{"formula": "W2GeSi3", "sg": "P4mm", "case": "(110) surface, 9.2 Å film", "xc": "PBE", "remark": "doubtful", "DOS within ~0.2 eV of EF [states/eV per atom]": 0.499}